Calculations on W2O7 (I-4, no. 82) with DFT-r2SCAN yield a lowest zone-center optical phonon frequency of 28 cm-1.

Calculations on TaNb11Si11B (Cm, no. 8) with DFT-r2SCAN yield a lowest zone-center optical phonon frequency of 85 cm-1 and a maximum phonon frequency ω_max at the Gamma point (no NAC) of 507 cm-1.

With DFT-r2SCAN, we obtain for Ca2GdTaO6 double perovskite a lowest zone-center optical phonon frequency of 57 cm-1.

With r2SCAN+U, we obtain for Mn2Sc3AlO8 (P4_332, no. 212) a lowest zone-center optical phonon frequency of 118 cm-1.

With r2SCANh, we obtain for TlGa25SbAs25 (R3, no. 146) a lowest zone-center optical phonon frequency of 50 cm-1 and a maximum phonon frequency ω_max at the Gamma point (no NAC) of 273 cm-1.

Calculations on Gd2O2(SO4) (C2/c, no. 15) with DFT-r2SCAN yield a lowest zone-center optical phonon frequency of 80 cm-1.

Calculations on GdSn22SbO48 (Cmm2, no. 35) with DFT-r2SCAN yield a lowest zone-center optical phonon frequency of 45 cm-1.

With DFT-r2SCAN, we obtain for Zr12CdTlC6Te4 (P-6) a lowest zone-center optical phonon frequency of 60 cm-1 and a maximum phonon frequency ω_max at the Gamma point (no NAC) of 530 cm-1.

With r2SCAN+rVV10, we obtain for MoTe2O7 (Pmn2_1, no. 31) a lowest zone-center optical phonon frequency of 39 cm-1 and a highest zone-centre phonon wavenumber with the longitudinal-optical (LO) correction of 945 cm-1.